Calculated properties

| compound | system | theory | remark | result |
|---|---|---|---|---|
| silicon dangling bond back-bonded to three silicon atoms near the interface of HfSiO4 with Si(001) | 0.6 Å into the Si from interface 1, the upper (001) face of Si against HfSiO4, total charge 0, reaction: among the atoms of Si• + HCl, a step that breaks Cl-H and forms Si-H | HISS | one path at one site in one model; not checked against measurements | energy of the initial state relative to the neutral dangling bond alone and HCl in the gas 0.66 eV |
| O3≡Si• dangling bond near the SiO2/Si0.75Ge0.25(110) interface, with the Si0.75Ge0.25 pseudomorphically strained to Si | 4.3 Å into the amorphous SiO2 from interface 2, total charge 0, reaction: Si• + HCl → Si-Cl + H | r²SCAN+rVV10 | one path at one site in one model; an end point may not be fully relaxed; not checked against measurements | energy of the initial state relative to the neutral dangling bond alone and HCl in the gas 0.25 eV; energy of the final state relative to the neutral dangling bond alone and HCl in the gas -0.59 eV; reaction energy from separated reactants to separated products -0.43 eV |
| Ge dangling bond with two Ge and one Si back-bond near the SiO2/Si0.25Ge0.75(001) interface, the Si0.25Ge0.75 relaxed | 0.5 Å into the Si0.25Ge0.75 from interface 2, total charge 0, reaction: Ge• + HCl → Ge-Cl + H | HSE06 | one path at one site in one model; not checked against measurements | energy of the initial state relative to the neutral dangling bond alone and HCl in the gas 0.10 eV; energy of the final state relative to the neutral dangling bond alone and HCl in the gas 1.30 eV; reaction energy from separated reactants to separated products 1.20 eV |